Computed values

Formula  Space group  System  Functional  Remark  Result
CaO3  Aea2, #41  -  r²SCAN  -  average volume per atom 12 Å³ per atom
Ca15PoS14  Immm, #71  neutral S-site vacancy (V_S), S-rich  r²SCAN  -  formation enthalpy 5.3 eV
Er2NiRhAs2 (10-12)  P-6m2, #187  no spin  r2SCAN+rVV10  perhaps lowered by a distortion  surface energy σ 1.6 J/m^2
Be5Ge2Si3N10  Pna21  (110) surface  r²SCAN  -  surface energy σ 2.4 J/m^2
CsK2Sb  Fm-3m  -  r2SCAN+rVV10  -  net magnetization 0.0 μ_B/atom
Ba2(PO4)I  I4/mcm  -  r2SCAN+rVV10  -  average volume per atom 20 Å³ per atom
SiP2O7NH3  P3  -  r2SCAN+rVV10  -  compression modulus 65 GPa
Hf4Ge2Si4SbTe  Amm2, #38  -  r2SCAN+rVV10  -  average surface energy γ_avg of the Wulff particle 1.03 J/m^2; area fraction of the dominant facet family in the Wulff shape 52 %; Wulff shape flatness 2.56; elongation of the Wulff shape 1.08; Wadell sphericity of the Wulff polyhedron 0.80; ΔEf (5 nm particle) -0.421 eV per atom
Ga4Zr3O12  C2/m, #12  -  HSE  -  calculated energy gap 5.0 eV
Cs5Y9CuAs3Se12  P321, #150  -  r2SCAN+rVV10  -  average volume per atom 30 Å³ per atom
natisite-type Li2TiGeO5  -  -  r2SCAN+rVV10  -  density 3.73 g cm⁻³; energy above the convex hull of competing phases 16 meV atom⁻¹; cohesive energy 5.51 eV per atom
LiSrCaMg2ScN4  P2_1/m, #11  gap: HSE06, wavelength: 589, thickness: 500  r²SCAN  -  calculated Kane energy EP of the lowest direct interband transition 0.30 eV
Ti3SnC2 MAX phase  -  -  r²SCAN  -  heat of formation -0.9 eV per atom
LaZr2N3  P-3m1  -  r²SCAN  -  density 7.33 g cm⁻³; energy above the convex hull of competing phases -6 meV atom⁻¹; cohesive energy 6.78 eV per atom; N(EF) 0.29 per eV per atom
ScMnP  Pnma, #62  -  r²SCAN  -  net magnetization 1.0 μ_B/atom
Ga3Al8IrO18  P2_1/m, #11  -  HSE  -  average volume per atom 10 Å³ per atom
Y2Ni2O7  P-1  -  r²SCAN  the magnetic order is undecided  net magnetization 0.5 μ_B/atom
Y2Mg2B2N5Cl  R-3m  -  r²SCAN  -  G 40 GPa; Young's modulus 105 GPa
1T-GeTe2  -  -  r2SCAN+rVV10  -  average volume per atom 28 Å³ per atom
Ga8O11F2  C2/m  -  r2SCAN+rVV10  -  average volume per atom 10 Å³ per atom
Ir2Ge5 (30-1)  C2/c, #15  -  r²SCAN  perhaps lowered by a distortion  surface energy σ 1.0 J/m^2
Pd3Cu2Au4Sn  R-3m  (10-10) surface  r2SCAN+rVV10  -  workfunction 4.9 eV
NaScTe2  R-3m  (10-14) surface, slab: large  learned potential, on a structure that it relaxed and DFT didn't  -  E_ads of CO (MLIP energy and geometry, no DFT relaxation) -0.57 eV
BaHg3ZnTe5  P2_12_12_1, #19  -  r2SCAN+rVV10  -  average volume per atom 33 Å³ per atom